Simulation summary

According to MACE-MPA-0 (machine-learned potential), Au1 In1 O1 in Cmme, no. 67 has an atomic volume of 21.6 Å^3/atom.